Computed values

a (101)-oriented BaSr2Ti2O7 surface (#139) was studied in DFT (r2SCAN), where its E_surf equals 1.05 J/m2.
Within DFT (r2SCAN), a (100)-oriented ThNb2C2 surface (#15) is found to have an E_surf of 1.53 J/m2.
Within DFT (r2SCAN), a (100)-oriented CaPt4Si2 surface (#136) is found to have an E_surf of 1.31 J/m2.
Within r2SCAN+rVV10, a (110)-oriented ZnSnAsP surface (#9) is found to have an E_surf of 0.87 J/m2.
a (102)-oriented chalcopyrite ZnGeAs2 surface was studied in DFT (r2SCAN), where its E_surf equals 0.74 J/m2.
a (110)-oriented Mn2FeGa3 surface (#123) was studied in DFT (r2SCAN), where its E_surf equals 1.31 J/m2.
Within DFT (r2SCAN), a (10-10)-oriented Zr5CuSb3 surface (#193) is found to have an E_surf of 1.24 J/m2.
a (10-11)-oriented alpha-MnTe surface was studied in DFT (r2SCAN) (remark: may be polar), where its E_surf equals 0.57 J/m2.
The (20-25) surface of Mg2RhCu3 (R-3m) was studied in DFT (r2SCAN), where its E_surf equals 1.52 J/m2.
Within DFT (r2SCAN), a (170)-oriented CaIrSn2 surface (#63) is found to have an E_surf of 0.87 J/m2.
a (40-1)-oriented V5Te4 surface (#12) was studied in DFT (r2SCAN), where its E_surf equals 0.35 J/m2.
Within DFT (r2SCAN), the (001) surface of ZrNi2Al5 (I4/mmm) (no spin) is found to have an E_surf of 2.00 J/m2.
a (001)-oriented K2TeI6 surface (#14) was studied in r2SCAN+rVV10, where its E_surf equals 0.22 J/m2.
Within DFT (r2SCAN), a (11-20)-oriented MgPtO3 surface (#161) is found to have an E_surf of 2.09 J/m2.
Within DFT (r2SCAN), a (11-20)-oriented Ba3MgTaNbO9 surface (#156) is found to have an E_surf of 1.23 J/m2.
The (10-14) surface of Mn2FeTaO6 (R3) was studied in r2SCAN+U, where its E_surf equals 1.16 J/m2.
a (001)-oriented Ru3PdGa4 surface (#123) was studied in DFT (r2SCAN), where its E_surf equals 1.62 J/m2.
Within DFT (r2SCAN), the (14-50) surface of Li3AlH6 (R-3) is found to have an E_surf of 0.49 J/m2.
Within DFT (r2SCAN), a (100)-oriented Pd5InSi surface (#123) is found to have an E_surf of 1.54 J/m2.
Within r2SCAN+rVV10, a (110)-oriented CdGeN2 surface (#33) is found to have an E_surf of 1.76 J/m2.
a (211)-oriented In2GeS surface (#122) was studied in DFT (r2SCAN), where its E_surf equals 0.56 J/m2.
a (201)-oriented LiNi3AlO5 surface (#8) was studied in DFT (r2SCAN), where its E_surf equals 1.16 J/m2.
The (110) surface of FeZrTaO6 (P42nm) was studied in r2SCAN+U, where its E_surf equals 0.95 J/m2.
a (112)-oriented BaLa2Se4 surface (#122) was studied in DFT (r2SCAN), where its E_surf equals 0.63 J/m2.